Calculated properties

Task: estimate the LDA result for tetragonal vanadium dioxide (VO2) (space group I4/m, no. 87) (P = 10 GPa).
Answer: magnetization M 0.3 μB per atom

Q: What does GGA-PBE give for monoclinic lithium manganese(III) oxide (LiMnO2) (space group P2/c, no. 13) (P = 6 GPa)?
A: The magnetization M is 0.0 μB per atom.

Q: What does GGA-PBE give for orthorhombic Fe2VHf3Si6 (space group Immm, no. 71)?
A: The magnetization M is 0.1 μB per atom.

Task: estimate the GGA-PBE result for trigonal Al2Cr3Ti3C4 (space group P-3m1, no. 164).
Answer: magnetization M 0.1 μB per atom

As measured, unstrained Ni (Fm-3m) has a saturation moment per atom of 0.6 μB (bulk value).
Task: estimate the LDA result for hexagonal close-packed nickel (under uniaxial strain of -1.6% in the [1-100] direction).
Answer: magnetization M 0.6 μB per atom

Q: What does GGA-PBE give for orthorhombic TiKOSe (space group Pmm2, no. 25)?
A: The magnetization M is 0.2 μB per atom.

Task: estimate the GGA-PBE result for Fe3Co2Pd (space group Cmmm).
Answer: magnetization M 2.1 μB per atom

Task: estimate the LDA result for trigonal V4Sn2C3Ge3 (space group P3m1, no. 156).
Answer: magnetization M 0.2 μB per atom

Q: What does r²SCAN give for orthorhombic Ni4PdPtCo2 (space group Pmmm, no. 47)?
A: The magnetization M is 1.0 μB per atom.

Q: What does HSE03 give for tetragonal Cd2Cu3Co3N2 (space group P-4m2, no. 115) (under biaxial strain of +2.4% in the (001) plane)?
A: The magnetization M is 0.5 μB per atom.

Task: estimate the WC result for tetragonal LiCo4PBi2 (space group P4/mmm, no. 123).
Answer: magnetization M 0.2 μB per atom

Task: estimate the GGA-PBEsol result for Pr2CuO4 (space group I4/mmm) (+3.6% shear strain between [100] and [001]).
Answer: magnetization M 0.5 μB per atom

Task: estimate the LDA result for tetragonal HfFeBaO4 (space group I4mm, no. 107).
Answer: magnetization M 0.3 μB per atom

Q: What does r²SCAN give for tetragonal TiSiN (space group I41md, no. 109) (under biaxial strain of +0.8% in the (001) plane)?
A: The magnetization M is 0.3 μB per atom.

Task: estimate the GGA-PBE result for tetragonal NbCo2Ti (space group P4/mmm, no. 123) (remark: not the ground state).
Answer: magnetization M 0.6 μB per atom

Task: estimate the GGA-PBE result for rhombohedral Ni9Ti2Zr (space group R-3m, no. 166).
Answer: magnetization M 0.0 μB per atom